DFT results

DFT-r2SCAN predicts that Ta3Nb2B6 [Cmmm, No. 65] has a bare intraband plasma frequency ħω_p of 5.21 eV, a minimum unscreened ħω_p over polarizations of 5.03 eV, a first (lowest) plasmon energy of 23.51 eV, a localised surface plasmon Q factor (−ε_1/ε_2) for 633 nm light of 0.07, a solar absorptance α_s (opaque) of 40 % and a visible transmittance T_vis at a film thickness of 10 nm of 25 %. r2SCAN+U predicts that Cs2MnP2O7 [Pnma, No. 62] has an average atomic basin volume of cesium from Bader analysis of 36.7 Å3, an average atomic basin volume of manganese from Bader analysis of 11.6 Å3, an average atomic basin volume of phosphorus from Bader analysis of 2.9 Å3 and an average atomic basin volume of oxygen from Bader analysis of 17.4 Å3. r2SCAN+rVV10 predicts that CoPtSe4 [C2/m] has a rigidity modulus of 34.8 GPa, a modulus of elasticity of 88.9 GPa, a Poisson ratio of 0.28, a density of 8.25 g cm⁻³, a bulk modulus B of 56.3 GPa and a universal elastic anisotropy index of 2.0. DFT-r2SCAN predicts that PdAu3 [I4/mmm, No. 139] has an occupation n_4d per Pd atom of 9.5, a barycentre of the filled part of the Pd 4d band referenced to the Fermi energy of -2.10 eV, an occupation n_5d per Au atom of 9.8 and a barycentre of the filled part of the Au 5d band referenced to the Fermi energy of -4.11 eV. r2SCAN+rVV10 gives Eu4As2O [I4/mmm, No. 139] an O quadrupolar coupling constant C_Q (absolute value) of 2.70 MHz and a highest O NQR frequency of 0.810 MHz. DFT-HSE06 predicts that C10H16CoO10 [P-1, No. 2] has a theoretical bandgap energy of 4.13 eV. r2SCAN shifted to the HSE06 gap gives Ca4N2Te [Cmcm, No. 63] a refractive index n (λ → ∞) of 2.51, a high-frequency relative permittivity of 6.29, a refractive index at a wavelength of 589 nm of 2.95, a long-wavelength refractive-index anisotropy of 0.032, a birefringence Δn at 589 nm of 0.367 and an absorption threshold for vertical transitions at α = 1 μm⁻¹ of 1.71 eV. r2SCAN+rVV10 predicts that NiMn2Te3 [P2_1/m, No. 11] has a density of states at the Fermi level of 0.39 per eV per atom. r2SCAN+rVV10 gives Tl2PuSnS4 [P2/m] an average atomic basin volume of thallium from Bader analysis of 29.9 Å3, an average atomic basin volume of plutonium from Bader analysis of 19.5 Å3, an average atomic basin volume of tin from Bader analysis of 20.8 Å3 and an average atomic basin volume of sulfur from Bader analysis of 27.5 Å3. r2SCAN+rVV10 gives C16H24CoN6O12 [P-1, No. 2] a spontaneous magnetization of 0.067 T. DFT-r2SCAN predicts that MgCu3Zn3 [P6_3/m, No. 176] has an average Mg Bader charge of 1.58 e, an average Cu Bader charge of -0.50 e and an average Zn Bader charge of -0.02 e. DFT-r2SCAN gives Zr3Ag [Imm2, No. 44] a real part ε_1 of the complex permittivity for 633 nm light of -4.9 and an ε_2 at 633 nm of 25.